Calculated properties

- trigonal PtIrBaO6 in P312, neutral Ba_i, calculated in a cell of 27 atoms: DFT (r2SCAN) net spin moment of the cell 6.923 μB, largest spin moment on one atom 0.943 μB
- orthorhombic MnCsO4 in Pnma, Fe_Mn, substituted fraction x = 1/4: r²SCAN+rVV10 net spin moment of the cell 1 μB, largest spin moment on one atom 0.681 μB
- tetragonal In2BaO4 in I41/amd, P_O, substituted fraction x = 1/16: DFT (r2SCAN) net spin moment of the cell 0.999 μB, largest spin moment on one atom 0.319 μB
- monoclinic Y2GeO5 in C2/c, Cu_Ge, substituted fraction x = 1/4: vdW-DF-cx+U net spin moment of the cell 2.999 μB, largest spin moment on one atom 0.937 μB
- trigonal VWS3Te in P3m1, As_S (site 5 of 6), substituted fraction x = 1/18: HSE12 (remark: doubtful: the run may have ended in a false, metastable or unconverged electronic or spin state) net spin moment of the cell 3.043 μB
- monoclinic Cr2ScRbO8 in C2/m, neutral Vac_Sc, calculated in a cell of 48 atoms: DFT (PBEsol) (remark: doubtful: the cell, or its vacuum, may be too small for this result) net spin moment of the cell 1 μB, largest spin moment on one atom 0.097 μB
- α-V2Zn3O8, Co_V, substituted fraction x = 1/4: r²SCAN+rVV10 net spin moment of the cell 4 μB, largest spin moment on one atom 2.465 μB
- HP-clinoenstatite MgSiO3, Nb_Si, substituted fraction x = 1/8: DFT-LDA net spin moment of the cell 1 μB, largest spin moment on one atom 0.728 μB
- monoclinic MoW3SSe7 in Pm, Bi_Se (site 6 of 7), substituted fraction x = 1/14: r²SCAN+rVV10 (remark: doubtful: the moment doesn't fit the electron count, so bands are partly filled on this k-mesh) net spin moment of the cell 0.885 μB, largest spin moment on one atom 0.138 μB
- trigonal MnZr6S2 in P31m, neutral Vac_S, calculated in a cell of 27 atoms: DFT (PBEsol) (remark: doubtful) net spin moment of the cell 0.000 μB
- scheelite-type SrMoO4 in I41/a, Sc substituting for Sr, 1 in 4: DFT (r2SCAN) net spin moment of the cell 1 μB, largest spin moment on one atom 0.301 μB
- orthorhombic Ga2SrS4 in Cccm, Sb_S (site 1 of 2), substituted fraction x = 1/32: TASK net spin moment of the cell 1 μB, largest spin moment on one atom 0.333 μB
- breyite (CaSiO3) in P-1, Bi_Si (site 1 of 3), substituted fraction x = 1/6: DFT-LDA net spin moment of the cell 1 μB, largest spin moment on one atom 0.241 μB
- trigonal Pt2HfS3Se3 in P3m1, Bi_Se (site 2 of 3), substituted fraction x = 1/12: DFT (PBEsol) (remark: doubtful) net spin moment of the cell 0.051 μB, largest spin moment on one atom 0.019 μB
- layered hexagonal MoMgN2, Mn_Mg, 12.5% Mn-doped: r²SCAN-L net spin moment of the cell 5 μB, largest spin moment on one atom 4.185 μB
- Ga6NP5 in P3m1, neutral Ga vacancy (site 3 of 6), 48-atom cell: r²SCAN+rVV10 (remark: doubtful: the moment doesn't fit the electron count, so bands are partly filled on this k-mesh) net spin moment of the cell 1.141 μB, largest spin moment on one atom 0.388 μB
- monoclinic ThCaRb2Se4 in P2/m, neutral Vac_Th, calculated in a cell of 32 atoms: DFT (r2SCAN) net spin moment of the cell 4 μB
- tetragonal Mg5S4Se in I4/mmm, Au_Mg (next to 2 S and 4 Se), substituted fraction x = 1/25: DFT (PBEsol) (remark: doubtful) net spin moment of the cell 0.103 μB, largest spin moment on one atom 0.027 μB
- MgV3O4F4 in Pm, neutral O vacancy (site 3 of 4), 24-atom cell: DFT (PBEsol) net spin moment of the cell 12 μB, largest spin moment on one atom 2.137 μB
- ZnBi2MnO6 in R3, neutral O vacancy (3-fold site), 30-atom cell: GAM (remark: doubtful: the moment doesn't fit the electron count, so bands are partly filled on this k-mesh) net spin moment of the cell 9.604 μB, largest spin moment on one atom 3.580 μB
- In4Al2P5As in Pmm2, Pb substituting for Al (site 1 of 2), 1 in 4: HLE17 (remark: doubtful: the moment doesn't fit the electron count, so bands are partly filled on this k-mesh) net spin moment of the cell 0.750 μB, largest spin moment on one atom 0.099 μB
- BaBOF3 in P21/c, Ni substituting for B, 1 in 8: DFT (PBEsol) (remark: doubtful: the cell isn't fully relaxed) net spin moment of the cell 3 μB, largest spin moment on one atom 1.826 μB
- MgTiF6 in Fm-3m, Bi substituting for Mg, 1 in 4: DFT (r2SCAN) net spin moment of the cell 1 μB, largest spin moment on one atom 0.269 μB
- Cs2ZnPo2 in C2/c, Ba substituting for Cs, 1 in 12: DFT (r2SCAN) (remark: doubtful: the moment doesn't fit the electron count, so bands are partly filled on this k-mesh) net spin moment of the cell 0.778 μB, largest spin moment on one atom 0.194 μB